Calculated properties

According to rMS-RPBEl, Mo1 O6 Ti1 Zr1 (No. 8) (in the HfZrMoO6 lattice) has a largest local magnetic moment (spin contribution) of 1.646 Bohr magnetons.

At the HISS level, Fe1 Nb2 S6 (No. 8) (ordering with Cm symmetry, 56% of pairs unlike) shows a largest local magnetic moment (spin contribution) of 1.900 Bohr magnetons.

At the LDA+U level, Br1 Cs2 F6 Fe1 (No. 139) shows a largest local magnetic moment (spin contribution) of 4.151 Bohr magnetons.

According to r2SCAN+rVV10, C1 Ni1 O5 (No. 1) (↑↓↑↓ spin order) has a largest local magnetic moment (spin contribution) of 1.482 Bohr magnetons and an energy relative to the FM-initialized state of 0.407 meV per Ni atom.

According to r2SCAN meta-GGA, Ag2 Al1 Cl6 Fe1 I2 (No. 1) (collinear AFM, moments changing sign from one (010) plane to the next) has a largest local magnetic moment (spin contribution) of 3.825 Bohr magnetons and a ΔE relative to the FM-initialized calculation of -4.40 meV per Fe atom.

At the mBJ level, perovskite thallium manganese fluoride (uniaxial strain ε = -2% along [001]) shows a largest local magnetic moment (spin contribution) of 4.599 Bohr magnetons. Experiment gives unstrained TlMnF3 (cubic perovskite, Pm-3m) an ordered moment of 4.9 μB (for Mn, 4.2 K, neutron diffraction).

At the HSEsol level, MnSbS2Br (C2/m) shows a largest local magnetic moment (spin contribution) of 4.537 Bohr magnetons.

At the r2SCAN meta-GGA level, KNiGaF6 (P312) (spins up-up-down) shows a largest local magnetic moment (spin contribution) of 1.778 Bohr magnetons and an energy relative to the FM-initialized state of -0.193 meV per Ni atom.

At the AM05 level, CrV2ZnN (P4/mmm) (remark: doubtful) shows a largest local magnetic moment (spin contribution) of 0.236 Bohr magnetons.

At the r2SCAN meta-GGA level, Al1 Cr1 Hf1 Ru1 (No. 216) shows a largest local magnetic moment (spin contribution) of 3.203 Bohr magnetons.

At the HSE06 hybrid DFT level, Sr3TiFe2O9 (P4/mmm) (-0.8% uniaxial strain along [110]) shows a largest local magnetic moment (spin contribution) of 3.684 Bohr magnetons.

According to HSE06 hybrid DFT, K2NiF4-type Rb2NiF4 (moments aligned in the same direction) has a largest local magnetic moment (spin contribution) of 1.807 Bohr magnetons.

At the HSE06 hybrid DFT level, Mn1 Sn1 Te4 Tl2 (No. 121) (-1% isotropic strain within the (001) plane) shows a largest local magnetic moment (spin contribution) of 4.482 Bohr magnetons.

At the LDA+U level, SrMnCl4 (P2/m) shows a largest local magnetic moment (spin contribution) of 4.629 Bohr magnetons.

At the vdW-DF2 level, La1 O6 V2 (No. 12) (+3% isotropic strain within the (010) plane) shows a largest local magnetic moment (spin contribution) of 0.505 Bohr magnetons, a strain energy of 5.885 meV per atom and an avg. in-plane stress (+ = tension) of 2.080 GPa.

According to r2SCAN+rVV10, C18H19I2FeN6O3S2 (No. 9) (remark: doubtful: the run may have ended in a false, metastable or unconverged electronic or spin state) has a largest local magnetic moment (spin contribution) of 3.833 Bohr magnetons.

At the rSCAN level, Cu2 Mn1 S3 Se1 Si1 (No. 8) (P = 2.5 GPa) shows a largest local magnetic moment (spin contribution) of 4.339 Bohr magnetons.

At the HSE06 hybrid DFT level, Ba4TiRuO8 (Cmmm) (-1.5% uniaxial strain along [010], other dimensions held) shows a largest local magnetic moment (spin contribution) of 1.473 Bohr magnetons.

At the BLYP level, Mn1 Na1 O6 Si2 (No. 15) (collinear AFM, moments changing sign from one (001) plane to the next) shows a largest local magnetic moment (spin contribution) of 3.152 Bohr magnetons.

At the TASK level, Na3MoO4 (I-42m) (on the lattice of Na3CrO4) shows a largest local magnetic moment (spin contribution) of 0.740 Bohr magnetons.

At the DFT-LDA level, NaMoIn2F6 (I4/mmm) shows a largest local magnetic moment (spin contribution) of 2.356 Bohr magnetons.

According to sX-LDA, F6 Mo1 Pb1 (No. 149) (uniaxial strain ε = +1.5% along [0001]) has a largest local magnetic moment (spin contribution) of 1.806 Bohr magnetons.

At the PBEsol+SOC level, Fe2 In1 Si1 (No. 123) (collinear AFM, moments changing sign from one (110) plane to the next) shows a largest local magnetic moment (spin contribution) of 0.001 Bohr magnetons and a ΔE relative to the FM-initialized calculation of 16.46 meV per Fe atom.

According to MS-PBEl, Cl2 F2 Ru1 (No. 65) (in the RuF2Br2 lattice) has a largest local magnetic moment (spin contribution) of 1.543 Bohr magnetons.